Calculated properties

Crystal	Symmetry	System	Theory	Remark	Electron affinity χ [eV]	experiment
Ga4AlAs5	Imm2	(100) surface, 4.0 Å film	PBEsol	-	3.71	-
silicon (Si)	-	(111) slab, 12.6 Å film, hydrogen-capped	rSCAN	-	3.76	-
PbCdTe2	R-3m	(11-20) slab, 4.4 Å film	PBEsol	-	3.94	-
WSSe	-	neutral S-on-Se antisite defect (SSe) in a sheet, 36-atom cell	HSE06	doubtful	3.34	-
stishovite (SiO2)	P42/mnm	(001) surface, 6.7 Å film	HSE06@PBE	-	3.98	SiO2 (phase not stated): electron affinity = 0.9 eV
quartz-type germanium dioxide	-	(0001) slab, 5.7 Å film	PBE	-	5.99	-
CsO3Cl	Pmn21	(100) surface, 6.6 Å film	r2SCAN	-	0.61	-
zinc-blende cadmium selenide	-	(110) slab, 6.5 Å film	PBE0@PBE	-	3.53	CdSe (P63mc): electron affinity = 4.95 eV (approximate value)
ScInN2	R-3m	(11-20) surface, 6.5 Å film	r2SCAN	-	4.04	-
GaAl4As5	Imm2	(100) slab, 8.0 Å film	PBEsol	-	4.24	-
bismuth sulfide (Bi2S3)	R-3m	two-dimensional (2D) nanosheet, 2 layers	PBE+D3	-	5.64	-
CdMgS2	P3m1	(11-20) surface, 8.2 Å film	SCAN	-	3.66	-
monoclinic gallium(III) sulfide	-	(010) slab, 6.3 Å film	LDA	-	4.67	-
In3AlGaN2Sb3	Cm	(010) slab, 4.0 Å film	PBE	-	3.61	-
Ge3Si3P4As2	-	two-dimensional (2D) nanosheet	PBEsol	doubtful	3.98	-
PbCd4S5	C2/m	(010) slab, 7.8 Å film	r2SCAN	-	4.01	-
Pb2SSe	P4/nmm	(100) slab, 4.3 Å film	r2SCAN	-	3.08	-
GeSiO4	P21/c	(001) slab, 4.7 Å film	LAK	-	3.44	-
Al4TeSeS2	-	sheet	LAK	doubtful	3.49	-
zinc-blende InSb	F-43m	(110) surface, 11.5 Å film	LDA	-	4.02	electron affinity = 4.59 eV (single crystal, (110) face, photoelectric threshold minus gap)
beta-NaFeO2-type lithium indium diselenide	-	(010) slab, 8.6 Å film	r²SCAN+rVV10	-	3.95	-
gallium(II) sulfide (GaS)	-	Te replacing S (TeS) in a sheet, 1 in 18	HSE06	doubtful	3.35	-
HfSSe	-	two-dimensional (2D) nanosheet	RPBE	-	5.02	-
ScAlN2	Cm	(010) slab, 5.1 Å film	PBE	-	2.41	-
orthorhombic zinc silicon nitride	Pna21	(100) slab, 10.5 Å film	HSE06@PBE	-	3.04	-
In2Al3As5	I-4m2	(100) slab, 8.3 Å film	PBEsol	-	4.17	-
α-tin	-	(001) slab, 5.0 Å film, hydrogen-capped	PBE	-	3.88	-
zinc-blende AlAs	F-43m	(110) surface, 12.2 Å film	PBE	-	4.29	AlAs (F-43m): electron affinity = 3.5 eV (approximate value)
Sr2ZrTiO6	I4/m	(100) surface, 11.2 Å film	PBE	-	3.21	-
AlGaN2	P3m1	(11-20) slab, 6.3 Å film	PBE0@PBE	-	2.90	-
Ge3Si	C2/m	(100) slab, 13.0 Å film, hydrogen-capped	PBEsol	-	3.81	-
KHgSb	P63/mmc	(11-20) slab, 9.6 Å film	revPBE+D3(BJ)	-	2.96	-